Computed values

We ran PBE on a Ga dopant on a Fe site in a sheet of iron diiodide (FeI₂) (in-plane strain εxx = εyy = +0.5%, 14.3% Ga) (remark: not the ground state) and found that its vacuum work function is 4.78 eV.